Calculated properties

With DFT-HSE06, we obtain for the point defect Ir_Zn in zincite (zinc oxide) (total magnetic moment 0 μB for q = +3 and 1 μB for q = +2) (remark: such energies were too low in their lab check) a vertical PL energy, conduction band electron captured by the defect at q = +3 of 0.62 eV and a vertical excitation energy from the VBM to the defect level, initial charge state +3 of 1.93 eV.
With r2SCAN+rVV10, we obtain for the band of the Si-Si stretch of Si bonded to C, two Cl and Si (mixed with the symmetric Si-Cl stretch of Cl bonded to Si; motion of the slab's own bonds; one mode per cell) at the reacting site after the step Si-H* + Si(nPr)Cl3 → Si-Si(nPr)Cl2* + HCl on Si(100)-(2×1) with the dangling bond of each dimer atom saturated by H (computational cell 1.2 nm² in area) (remark: not checked against measurements; the product may have lower forms) an out-of-plane IR intensity per cell of 0.4 km/mol.
Calculations on Ru substituting for Sc at the coincidence interface of Al3Sc(111) with Ru(0001) (solute replacing Sc at its most open site, area per solute 0.87 nm², 3:13 surface unit-cell matching, misorientation 16.1°, Ru ε = 2.7% / 2.7%) with DFT-r2SCAN (remark: not checked against measurements; an idealized interface, with no sites tried inside the Ru) yield an E_seg vs. substitutional solute in bulk Al3Sc (E_seg < 0: segregation favored) of -0.34 eV.
With DFT-HSE06, we obtain for a nearest-neighbor La_Al–Y_Al pair in corundum (alumina) (charge +2, spin 1, about C1 symmetry, nucleus: O with 3 Al at 1.87 to 2.01 Å and 1 O at 2.11 Å, with the most spin) a ¹⁷O principal hyperfine coupling constant (smallest in magnitude) of 18.8 MHz, a ¹⁷O A-tensor eigenvalue of intermediate magnitude of 18.9 MHz, a largest-magnitude principal value of the ¹⁷O hyperfine tensor of -124 MHz and a core spin-polarisation contribution to A_iso(¹⁷O) of 40.3 MHz.
With DFT-HSE06, we obtain for a nearest-neighbor Mg_Si–O_i pair in 4H-silicon carbide (4H polytype, charge -1, spin 1/2, on the quasi-cubic site of Si, about Cs symmetry, nucleus: Si with 4 C at 1.81 to 1.88 Å, 1.81 Å from the atom with the most spin, mean of 2 alike) (remark: the isotropic part lacks core polarization) an isotropic ²⁹Si hyperfine parameter A_iso of 32.3 MHz and an anisotropic part b of the silicon-29 hyperfine interaction (where A∥ = a + 2b) of 0.84 MHz.
With harmonic transition-state theory on rev-vdW-DF2, we obtain for hydrogen transfer to the surface (SiH2Cl2* → SiHCl2* + H*) on tetragonal WSi2(112) with Si termination and an initial Si adatom density of 14.5 nm⁻² (slab area 1.24 × 10⁻¹⁴ cm² per cell) (remark: this method missed its lab check on clean surfaces' barriers; the surface itself rearranges; the layer rearranges into a lower form than its reference; an adsorbed state may be short-lived; the search may have missed a lower arrangement of the layer) a log10 of the forward rate constant in s⁻¹ at 200 °C of 8.7, a log10 of the forward rate constant in s⁻¹ at 300 °C of 9.2 and a log10 of the forward rate constant in s⁻¹ at 400 °C of 9.6.
With LAK on r2SCAN+rVV10 geometries, we obtain for 2H-MoS2 (P63/mmc) with I on 2.08% of the S sites (7.7×10²⁰ cm⁻³) (bulk layered crystal, periodic array of neutral dopants, at the undoped r2SCAN+rVV10 lattice, no spin-orbit coupling) (remark: not checked against measurements; its carriers are neither clearly free nor bound) a magnetic moment per dopant atom of 0.92 μB, a μ(I) of 0.04 μB and a magnetic moment on the nearest neighbors of I of 0.76 μB.
With harmonic transition-state theory on rev-vdW-DF2, we obtain for the reaction H2O* → OH* + H* on Ru(0001) precovered with 1.3 hfac per nm² (1.59 nm² cell, hfac: hexafluoroacetylacetonate) (remark: this method missed its lab check on clean surfaces' barriers; the barrier may be too high, as the path starts above the reactants' lowest state; any barrier to entering the layer is left out) a log10 of the unblocked reaction probability per gas-surface encounter at 300 °C (no blocking by the layer) of -3.3.